ordered SnSe₀.₂₅Te₀.₇₅(110) slab (P2/c), 11.1 Å thin film
functional: DFT-PBEsol
ionization potential: 4.15 eV

MgCd2SSe2 (Cmc21), (100) surface, 18.9 Å film
functional: BEEF-vdW
ionization potential: 6.38 eV

rubidium thallium zinc antimonide (RbTlZn₂Sb₂) (P3̄m1), (112̄0) facet, 4.5 Å thin film
functional: DFT-HSE06
ionization potential: 4.33 eV

ordered Rb₀.₅K₀.₅CdAs(112̄0) slab (P3̄m1), 6.8 Å thin film
functional: DFT-PBEsol
ionization potential: 3.87 eV

Ba3 Ge1 O1(100) slab (Pnma), 11.3 Å thin film
functional: SOGGA
ionization potential: 1.77 eV

Rb2GeClBr3 (Immm), (100) surface, 7.8 Å film
functional: PBEsol+D3(BJ)
ionization potential: 4.58 eV

ordered Zr₀.₇₅Ti₀.₂₅Se₂ (R3̄m), 2D sheet, 2-layer-thick film
functional: DFT-r2SCAN
ionization potential: 5.76 eV

scheelite SrWO₄(101) slab, 9.8 Å thin film
functional: HISS
ionization potential: 7.61 eV

ordered GaP₀.₂Sb₀.₈(100) slab (Imm2), 6.3 Å thin film
functional: DFT-r2SCAN
ionization potential: 4.98 eV

silver chloride (AgCl) (P4₂/mnm), (110) facet, 17.5 Å thin film
functional: DFT-PBEsol
remark: doubtful: the cells may differ in a second way, such as a distortion that only some of them made, so their differences needn't come from the stated change
ionization potential: 6.34 eV
expt.: AgCl (Fm-3m): ionisation energy 7.55 eV (UPS)

Ca2 Ge1 S4(001) slab (Fddd), 11.3 Å thin film
functional: DFT-HSE06
ionization potential: 6.79 eV

RbCuO2 (Cmcm), (100) surface, 4.9 Å film
functional: DFT (LDA)
ionization potential: 3.30 eV

Na2LiCoH6, (110) film, about 7 Å thick
functional: DFT-PBEsol
ionization potential: 4.30 eV

strontium magnesium arsenide (SrMg₂As₂) (P3̄m1), (112̄0) facet, 4.4 Å thin film
functional: DFT-PBEsol
ionization potential: 4.37 eV

cesium indium bromide (CsInBr₃) (Fm3̄m), (110) facet, 8.0 Å thin film
functional: HISS
ionization potential: 6.53 eV

potassium cadmium tin sulfide (K₂CdSnS₄) (I4̄), (100) facet, 14.5 Å thin film
functional: DFT-HSE06
ionization potential: 6.39 eV

ordered Cd₀.₄Hg₀.₂Zn₀.₄S(010) slab (Cm), 4.0 Å thin film
functional: DFT-r2SCAN
ionization potential: 6.11 eV

gallium telluride (Ga₂Te₅) (Cmc2₁), 2D sheet, 1 monolayer
functional: MVS
ionization potential: 5.37 eV

Cd1 In1 Sb1 Se1(112̄0) slab (R3m), 9.0 Å thin film
functional: DFT-HSE06
ionization potential: 5.49 eV

CoC₄N₂H₄Cl₂, 2D sheet
functional: r2SCAN+rVV10
remark: doubtful: the cell isn't fully relaxed
ionization potential: 5.21 eV

CaAg2S2 (P-3m1), (10-11) surface, 9.5 Å film
functional: DFT (LDA)
ionization potential: 4.95 eV

ordered In₀.₅Ga₀.₅S(100) slab (P2₁/m), 12.7 Å thin film
functional: DFT-r2SCAN
ionization potential: 5.30 eV

Al1 B1 N1 P1(112̄0) slab (P3m1), 4.7 Å thin film
functional: DFT-PBEsol
ionization potential: 5.44 eV

calcium oxide (CaO₂) (Pna2₁), (010) facet, 7.2 Å thin film
functional: SCAN
ionization potential: 4.41 eV

Na2Li2PbSb2, (10-11) film, about 8 Å thick (on the ordered crystal's own axes), with Ag for the outermost Li
functional: DFT-r2SCAN
ionization potential: 4.02 eV

ordered In₀.₂Ga₀.₂Al₀.₆P(112̄0) slab (R3m), 3.9 Å thin film
functional: DFT (LDA)
ionization potential: 5.86 eV

InGaN2, (100) film, about 8 Å thick ({11-20} on the underlying hexagonal axes), with Al for the outermost In
functional: HISS
ionization potential: 6.63 eV

copper tin chloride (Cu₂SnCl₆) (R3̄), 2D sheet, 2-layer-thick film
functional: rVV10
ionization potential: 6.19 eV

YBr3, neutral Br-on-Y antisite in a sheet, 32-atom cell
functional: DFT-HSE06
ionization potential: 7.51 eV

HfZrS2Se2 (C2/m), sheet, 3 layers
functional: rVV10
ionization potential: 6.00 eV

cobalt aluminum chloride (CoAlCl₆) (C2), 2D sheet, 3-layer-thick film
functional: HLE17
ionization potential: 9.22 eV

CsCaBr3 (Cmcm), (100) surface, 8.6 Å film
functional: r2SCAN+D3(BJ)+SOC
ionization potential: 6.05 eV